First-principles data

triclinic Sr-Pt-Sn compound Sr₃PtSn₃ in P-1, substitutional La impurity at the Sr site (15-fold site), 1/12 substitution by PBEsol (remark: doubtful: the average over energy may be far from the value at the Fermi level itself, and can even change the other way) => DOS within ~0.4 eV of E_F 0.439 states/eV per atom
CsCl-type MnPd by HSE06 => DOS within ~0.4 eV of E_F 0.367 states/eV per atom, largest single-site spin moment (m_max) 4.412 μ_B [experimental value: MnPd (P4/mmm): ordered moment = 4.4 μB (for Mn, neutron diffraction)]
tetragonal hafnium palladium silicide Hf₂PdSi₂ in P4/mbm by r2SCAN => DOS within ~0.4 eV of E_F 0.308 states/eV per atom
hcp Mg in P6₃/mmc, substitutional Ag atom, 1/36 substitution by PBEsol => DOS within ~0.4 eV of E_F 0.390 states/eV per atom
tetragonal Mg-Ir-Au compound Mg₃IrAu₂ in P4/mmm, substitutional In impurity at the Mg site (next to 4 Au, 4 Ir and 6 Mg), 1/12 substitution by PBEsol (remark: doubtful: the k-mesh, or the interpolation on it, may be too coarse) => DOS within ~0.4 eV of E_F 0.278 states/eV per atom
Co7NiCu4 in P3m1, Pd substituting for Co (site 4 of 7), 14.3% Pd by HISS (remark: doubtful: the cell isn't fully relaxed) => DOS within ~0.4 eV of E_F 0.275 states/eV per atom, spin polarisation of the electronic states near the Fermi level -19.75 %, total magnetization of the cell 12.99 μ_B, largest single-site spin moment (m_max) 2.234 μ_B
HfTi2B4 in Immm by optB88-vdW => DOS within ~0.4 eV of E_F 0.387 states/eV per atom
trigonal Ni-Cu-In compound Ni₅Cu₃In₄ in P3m1, substitutional Pb impurity at the In site (next to 3 Cu, 3 In and 8 Ni), 1/12 substitution by r2SCAN+SOC => DOS within ~0.4 eV of E_F 0.544 states/eV per atom
orthorhombic Zr-Ir-Ni compound Zr₂Ir₃Ni₃ in Pmmm by HISS => DOS within ~0.4 eV of E_F 0.498 states/eV per atom
monoclinic Sc₈As₃Se₄ in C2/m by r2SCAN+D3(BJ)-ATM => DOS within ~0.4 eV of E_F 0.461 states/eV per atom
trigonal VW₃CN₃ in P3m1 by HISS+SOC => DOS within ~0.4 eV of E_F 0.317 states/eV per atom
monoclinic titanium vanadium boride TiV₃B₄ in Cm by r2SCAN => DOS within ~0.4 eV of E_F 0.334 states/eV per atom, E_mix (ref. VB and TiB, both Cmcm) 5.605 meV per atom
Ca2Cu4SiGe in P-3m1, Pd substituting for Cu (next to 3 Cu and 3 Si), 1 in 16 by HSE06 => DOS within ~0.4 eV of E_F 0.284 states/eV per atom
orthorhombic zirconium niobium carbide Zr₃NbC₄ in Cmmm, substitutional Hf impurity at the Zr site (site 1 of 2), 1/12 substitution by HSE06 => DOS within ~0.4 eV of E_F 0.188 states/eV per atom
ScNiCu in I4mm, Mn substituting for Cu, 1 in 9 by r2SCAN => DOS within ~0.4 eV of E_F 0.655 states/eV per atom, spin polarisation of the electronic states near the Fermi level -8.21 %, total magnetization of the cell 5.031 μ_B, largest single-site spin moment (m_max) 3.946 μ_B
1T-SiTe2 in P-3m1, I substituting for Te, 1 in 36 by rev-vdW-DF2 (remark: doubtful) => DOS within ~0.4 eV of E_F 0.403 states/eV per atom
orthorhombic lanthanum copper zinc silicide La₂Cu₄ZnSi₃ in C222, substitutional As impurity at the Si site (4-fold site), 1/9 substitution by PBEsol => DOS within ~0.4 eV of E_F 0.423 states/eV per atom
MgAu14Cu in P4/mmm, Ag substituting for Au (site 4 of 5), 1 in 28 by r2SCAN => DOS within ~0.4 eV of E_F 0.281 states/eV per atom
Ti4MnIr in P4/mmm, Co substituting for Ir, 1 in 4 by PBEsol => DOS within ~0.4 eV of E_F 1.253 states/eV per atom, total magnetization of the cell 0.001 μ_B, largest single-site spin moment (m_max) 0.000 μ_B
orthorhombic ordered BaIn₀.₅Ga₁.₅ in Fmmm, neutral Ga vacancy (site 2 of 2), 24-site supercell by TASK => DOS within ~0.4 eV of E_F 0.441 states/eV per atom
Cu3Al4 in R-3m, Sn substituting for Al (next to 6 Al and 6 Cu), 2.78% Sn by HISS => DOS within ~0.4 eV of E_F 0.249 states/eV per atom
hexagonal Zr-Cu compound ZrCu₅ in P6/mmm, substitutional Hf impurity at the Zr site, 1/6 substitution by PBEsol => DOS within ~0.4 eV of E_F 0.690 states/eV per atom
triclinic Sc₃PTe in P-1, neutral interstitial O, 30-site supercell by r2SCAN+D3(BJ) => DOS within ~0.4 eV of E_F 0.692 states/eV per atom
orthorhombic magnesium copper antimonide MgCuSb in Pnma, substitutional Bi impurity at the Sb site, 1/16 substitution by PBEsol => DOS within ~0.4 eV of E_F 0.153 states/eV per atom
PtPd6Au in P4/mmm, Ir substituting for Pt, 1 in 4 by HSE06 => DOS within ~0.4 eV of E_F 1.001 states/eV per atom
La3NPBi in P21/m, neutral La vacancy (5-fold site), 24-atom cell by r2SCAN+SOC => DOS within ~0.4 eV of E_F 0.432 states/eV per atom
anti-CdI2-type Ti2O in P-3m1, F substituting for O, 1 in 9 by r2SCAN+rVV10 => DOS within ~0.4 eV of E_F 0.402 states/eV per atom
hexagonal Pt-In compound Pt₃In₂ in P6₃/mmc, substitutional Pd impurity at the Pt site, 1/24 substitution by OFR2 (remark: doubtful) => DOS within ~0.4 eV of E_F 0.226 states/eV per atom
monoclinic tantalum vanadium silicide Ta₄V₂Si₅ in C2/c, substitutional Sb impurity at the Si site (next to 3 Si, 5 Ta and 2 V), 1/20 substitution by BEEF-vdW => DOS within ~0.4 eV of E_F 0.574 states/eV per atom
trigonal lanthanum rhodium telluride La₆RhTe₂ in P31m, substitutional Hf impurity at the La site (14-fold site), 1/18 substitution by PBEsol => DOS within ~0.4 eV of E_F 0.997 states/eV per atom
orthorhombic La-Pt-Ni-Pd compound La₄PtNiPd₂ in Pmm2 by HISS => DOS within ~0.4 eV of E_F 0.594 states/eV per atom, E_mix (ref. La₄PtPd₃ and La₄PtNi₃, both Pmm2) 5.953 meV per atom
tetragonal Pd-Cu-Ga compound Pd₆CuGa in P4/mmm, neutral antisite Pd on the Ga sublattice, 32-site supercell by r2SCAN => DOS within ~0.4 eV of E_F 0.892 states/eV per atom